LAK run on Sr2SnO4 (strontium orthostannate) (space group No. 138), lutetium dopant on a tin site (LuSn), 1 out of 4 finished: net spin magnetization integrated over the cell = 1 μ_B, largest local magnetic moment (spin contribution) = 0.245 μ_B
r2SCAN run on Rb2MgCl2Br2 (space group I4/mmm), neutral Br vacancy, 35-atom cell finished: net spin magnetization integrated over the cell = 0.999 μ_B, largest local magnetic moment (spin contribution) = 0.069 μ_B
TASK run on Zr3GeO8 (space group No. 121), carbon dopant on an oxygen site (CO) (4-fold site), 1 out of 16 finished: net spin magnetization integrated over the cell = 2.001 μ_B, largest local magnetic moment (spin contribution) = 0.836 μ_B
r2SCAN run on TlCdZrF7 (space group Cmcm), neutral F vacancy (site 4 of 4), 40-atom cell finished: net spin magnetization integrated over the cell = 1 μ_B